Simulation summary

amorphous In-Ga oxide (In:Ga = 1:1), In atom (with a share of the trapped electrons; neighbours O at 2.07, 2.25, 2.27 and 2.30 Å; nearest metal In at 2.75 Å; 1.87 Å from the defect) at an O vacancy with one H 2.5 Å away (charge -1; as H on metal; the missing O was bonded to 3 In; the metals nearest to the vacant site are In at 1.6 Å, In at 1.9 Å, In at 2.2 Å, Ga at 3.2 Å and In at 3.5 Å) / r2SCAN (remark: a learned potential made the glass; metals trap two of the electrons, and in HSE06 such forms are almost never as stable as charge +1) / gain ΔNs in sphere-integrated s-state occupation, referenced to the same atom in the defect-free system 0.10